At the CCSD(T)//ωB97X-D3(BJ) level, the gas-phase dissociation Al(nPr)Cl → AlCl + nPr (remark: not checked against measurements) shows a D_0 of 1.25 eV. According to r²SCAN+rVV10, Mo(C6H6)2 adsorbed on bare RuO2(110) (coverage 0.85 per nm², intact) (remark: partly dissociated, with a bond stretched by over 18%; the slab's magnetism is unchecked; the slab's magnetism is probably much exaggerated; at best metastable, as a reacted form is lower in r2SCAN+rVV10) has a distortion energy of the surface on adsorption of 1.06 eV, an E(adsorbate in adsorbed geometry) − E(relaxed free adsorbate) of 5.96 eV, an interaction energy between the deformed adsorbate and the deformed surface of -9.02 eV and a non-local van der Waals contribution to the adsorption energy of -0.95 eV. According to LAK on r²SCAN geometries, an O atom (bonded to 1 Ga and 2 Zn; 3.90 Å from the defect) at an O vacancy holding two H (charge +2; as one H on metal and a hydroxyl; the missing O was bonded to 4 In; nearest metals In at 2.3 Å, In at 2.3 Å, In at 2.3 Å, In at 2.6 Å and Ga at 3.6 Å) in amorphous InGaZnO₄ with a low mass density of 5.53 g cm⁻³ (remark: such values missed their lab check; a learned potential made the glass) has a ¹⁷O C_Q of 4.97 MHz. At the HSE06 + Boltzmann transport with a constant relaxation time level, Au1 Li2 Sn2 [I4₁/amd, tetragonal] (r2SCAN structure) (remark: the same calculation in r2SCAN missed its lab check on Hall coefficients for a constant mean free path) shows an ordinary RH at 295 K (H ∥ a, low-field limit, negative if electron-like) of 3.46 ×10⁻¹⁰ m³/C, a low-field ordinary Hall coefficient RH at 295 K for B ∥ c of 2.31 ×10⁻¹⁰ m³/C and a 295 K ordinary Hall coeff. (low field, avg. over directions, − for electrons, + for holes) of 3.07 ×10⁻¹⁰ m³/C. According to r²SCAN+rVV10, the etch step (*O)3SiH + HF(g) → (*O)2SiHF + *OH (HF breaking the Si-O back bond) on (101) surface of α-cristobalite SiO₂ with a single-silanol density of 4.9 nm⁻² (1.63 nm² cell) has a Si-F distance at the transition state (a bond that the reaction forms) of 1.91 Å, a O-H distance at the transition state (a bond that the reaction forms) of 1.10 Å, a scissile F–H bond length in the transition structure of 1.29 Å, a scissile Si–O bond length in the transition structure of 1.79 Å and a TS imaginary frequency (lower bound) of 524 cm^-1. According to ωB97M-V//ωB97X-D3(BJ), the gas-phase dissociation CuH(hfac)⁻ → CuH + hfac⁻ (hfac: hexafluoroacetylacetonato) (remark: not checked against measurements; the double hybrid and the other functionals disagree) has a ΔE_diss(0 K) of 1.64 eV. At the harmonic transition-state theory on r²SCAN+rVV10//rev-vdW-DF2 level, the reaction AlH(CH₃)₂Cl* + CoCl* → AlH(CH₃)Cl* + Co(CH₃)Cl* on the Al/Co-terminated CoAl(110) surface (remark: the same calculation in rev-vdW-DF2 missed its lab check on barriers; the energy of spin polarization is rev-vdW-DF2's; the program warned about an electronic state; a lower minimum lies just before the saddle; only an estimate, as no saddle converged; the slab's lower magnetic state isn't used; further bonds break past the saddle) shows a log10 k_fwd (s⁻¹ per site, unit coverages) at 200 °C of 6.7, a log10 k_fwd (s⁻¹ per site, unit coverages) at 300 °C of 7.5 and a log10 k_fwd (s⁻¹ per site, unit coverages) at 400 °C of 8.1. At the r²SCAN+rVV10 level, SiCl₂ adsorbate on a clean NiSi(010) substrate, space group Pnma (No. 62, standard setting), b shortest (coverage 0.89 per nm², intact) (remark: the thin slab distorts; the surface is metastable, as it has a lower form; at best metastable, as a reacted form is lower in r2SCAN+rVV10) shows a total Bader charge summed over the adsorbate atoms, net of nuclear charge of -0.33 e and a change in work function on adsorption (ΔΦ) of 0.16 eV. According to HSE, C replacing N in wurtzite aluminum nitride (net spin 0 μB at charge +5 and 1 μB at charge +4, in a metastable form at charge +4) (remark: it has rearranged away from the named sites; an unsure charge correction; such energies were too low in their lab check) has a vertical luminescence energy for conduction-band electron capture, initial defect charge +5 of 4.07 eV and a vertical hole photoionization energy of the defect in charge state +5 of 1.52 eV. According to transition-state theory on optB88-vdW//r²SCAN+rVV10, the reaction Hf(NMe2)4 → C8H23HfN4* + H* (by C-H scission; Hf(NMe2)4 = tetrakis(dimethylamido)hafnium) at a full inhibitor layer of trichloro(propyl)silane (bound by Si(nPr)Cl3 → SiC3H7* + 3 Cl*; 1.3 per nm²), less one molecule per cell, on clean W(110) (1.48 nm² cell, gas at 10 Pa) (remark: not checked against measurements; the inhibitors move aside, over an unknown barrier; with estimated vibrations) has a log10 of the net rate per site in s⁻¹ at 150 °C, for this reaction in the absence of competing ones of 4.1, a log10 of the net rate per site in s⁻¹ at 250 °C, for this reaction in the absence of competing ones of 4.1 and a log10 of the net rate per site in s⁻¹ at 350 °C, for this reaction in the absence of competing ones of 4.0. At the PBEsol ΔSCF on HSE06 geometries level, an O atom (bonded to 2 Si at 1.67 to 1.68 Å and 1 In at 2.34 Å; 5.4 Å from the defect's centre; 2.9 Å into the amorphous SiO2 from the interface) at an O vacancy (charge +2; 1.3 Å into the amorphous InGaZnO4 from the interface) in a stack of amorphous InGaZnO₄ with an amorphous SiO₂ overlayer (remark: atoms' shifts narrowly missed their lab check; one small model of the interface; includes a wider rearrangement of the stack; atoms move off their sites; includes this model's interface dipole) shows a screening contribution to the O 1s binding-energy shift with respect to the average inside the a-InGaZnO₄ without the defect of 1.40 eV. At the ωB97M-V/SMD//B3LYP-D4 level, the aqueous cleavage of the Si-H bond of SiH-H on an edge of a ten-atom cage cut from silicon and capped with H, as on a (100) face (a cluster model of silicon) by HF (3 further explicit waters, etchant at 1 mol/L, associative path) (remark: this method missed its lab check; in ωB97M-V/SMD it lies below a neighboring minimum, so is no barrier from that side) shows a G(TS1) − ΣG(isolated reactants) at 25 °C (Si–F bond formation and 2 H transfers) of 74.8 kJ mol⁻¹.